Computed values

elementary step Si₃H₈* → SiH₃SiH₂SiH₂* + H* on the Si-terminated (210) surface of HfSi (cell with b < c < a) by rev-vdW-DF2 (remark: this method missed its lab check) → transition-state level on the energy profile, with the gas-phase reactant as zero -2.28 eV
AlN(101̄0) with all Al on-top sites singly occupied by NH₂ and all N on-top sites by H, band of the Al-N stretch of NH2 bonded to Al (mixed with the rock of NH2 bonded to Al; motion of the slab's own bonds; 5 modes per cell) at the reacting site after the step N-H* + MoO2Cl2 → N-MoO2Cl* + HCl, 0.9 nm² per periodic cell by r2SCAN+rVV10 (remark: the product may have lower forms) → harmonic wavenumber of the lowest mode in the band 724 cm⁻¹, upper end of the band's harmonic frequency range 763 cm⁻¹, harmonic vibrational frequency for an electric field normal to the surface 756 cm⁻¹, band position (harmonic, electric vector parallel to the surface) 744 cm⁻¹
bare rutile GeO2(110), ordered monolayer of the thiol C6H6S (R-SH → RS* + H*, R = phenyl, H* on a surface anion), 3.74 molecules per nm², 2 per cell by optB88-vdW on rev-vdW-DF2 geometries (remark: not checked against measurements; sensitive to the slab's thickness) → ΔE_rxn per molecule (vs uncoated surface + gas, negative if favourable) -1.49 eV
Pt solute atom at the Σ3 (112) symmetric tilt grain boundary about [11̄0] in fcc Rh, 1 solute atom per 0.71 nm² by DFT (PBEsol) (remark: only its sign in r2SCAN was checked against measurements) → change in Griffith work of interfacial separation per solute atom (Rice-Wang, negative if embrittling), solute at the energetically preferred site on either fracture surface -0.27 eV
α-cristobalite SiO2(101) with 4.9 single silanols per nm², reaction Sn-O-H* + InMe3 → Sn-O-InMe2* + CH4 (next cycle's ligand exchange; following O-H* + SnCl4 → O-SnCl3* + HCl and then O-SnCl3* + H2O → O-SnCl2(OH)* + HCl and then O-SnCl2(OH)* + H2O → O-SnCl(OH)2* + HCl and then O-SnCl(OH)2* + H2O → O-Sn(OH)3* + HCl; the grafted Sn is bonded to one O and one OH of the surface), 1.63 nm² cell by HSE06-D3(BJ)//r2SCAN+rVV10 with a ωB97M-V cluster correction (remark: not checked against measurements; the starting surface has a lower form) → adsorption energy prior to reaction (negative values indicate binding) -1.05 eV
wurtzite-structure AlN containing 4.17 at.% strontium and 4.17 at.% titanium relative to total cations, stress-free, single Al₄₄Sr₂Ti₂N₄₈ special quasirandom structure, collective polarization reversal through the hexagonal-BN-like intermediate by r2SCAN+rVV10 → mean anion displacement relative to the cations 1.175 angstrom, mean effective charge of an anion over its switching displacement -2.99 e
wurtzite ZnO [P6₃mc, No. 186], silver-on-zinc substitution complexed with an aluminum-on-zinc substitution, charge +1, C1 symmetry, local vibrational mode: the 3rd highest of 8 by HSE06 at r2SCAN's lattice (remark: its lab check passed, but had no case like this) → harmonic wavenumber 685 cm⁻¹
a regular Si-N bond near the interface of nitrided SiO2 on Si0.75Ge0.25(110) strained to Si, 0.2 Å into the amorphous SiO2 from interface 1, total charge 0, reaction: Si-N + H2 → Si-H + H-N by r2SCAN meta-GGA (remark: one path at one site in one model; may include a change elsewhere in the stack; only H's modes are counted; not checked against measurements) → change in forward barrier height due to zero-point energy, for hydrogen -0.021 eV, zero-point vibrational energy (ZPVE) correction to the forward barrier height, deuterium case -0.015 eV, ZPVE correction to the reverse reaction barrier with H -0.120 eV, zero-point shift of the backward barrier, ²H -0.085 eV, change in reaction energy due to zero-point energy, for hydrogen 0.099 eV, ZPE correction to the reaction energy (D) 0.070 eV
clean Pt(111), surface Pt atom (bonded to 9 Pt, and to F of the adsorbate; 0.1 Å above the adsorbate-free surface's top heavy atom; one of 2 alike) beside reacted NF3 (split into FN (on Pt) and 2 × F (on Pt)), coverage = 0.94/nm2 by r2SCAN+rVV10 (remark: other products may be lower) → smallest bond length d(Pt–Pt) 2.73 angstrom, largest bond length d(Pt–Pt) 2.85 angstrom, d(Pt–F_ads) 1.95 angstrom
monoclinic HfO₂, lutetium-on-hafnium substitution complexed with an oxygen vacancy, ground-state configuration in each charge state by HSE06 hybrid DFT (remark: the supercell may bias an open shell's anisotropy; not checked against measurements) → P_min (q = 0), lowest principal value of the elastic dipole tensor Pij (P > 0 for expansion) 2.2 eV, middle principal value of the elastic dipole tensor Pij at q = 0 (positive = expands the crystal) 2.4 eV, largest principal value of the elastic dipole tensor in charge state 0 (positive for lattice expansion) 5.6 eV
S vacancy near the interface between amorphous Al₂O₃ and monolayer MoS₂, Al₂O₃ on top, 1.5 Å into the monolayer MoS2 from interface 1, total charge +2, reaction: H in the S vacancy + H on a nearby anion → the vacancy + H2 by HISS + transition-state theory with a kT/h prefactor (remark: one path at one site in one model; a lower spin state wasn't relaxed; not checked against measurements) → log10(kf/s⁻¹) with zero-point energy correction at 125 °C 4.7, log10(kf/s⁻¹) with zero-point energy correction at 400 °C 8.3
beta-Ga₂O₃, indium-on-gallium substitution complexed with a gallium vacancy, charge -1, spin 1, on the Ga site with 4 O at a mean 1.84 Å and the Ga site with 6 O at a mean 2.00 Å, about Cs symmetry, nucleus: Ga with 6 O at 1.91 to 2.09 Å, 1.98 Å from the atom with the most spin, mean of 2 alike by PBEsol on HSE06 geometries → ⁶⁹Ga nuclear quadrupole coupling eQV_zz/h 10.9 MHz, net spin within the atom's Voronoi cell -0.005 electrons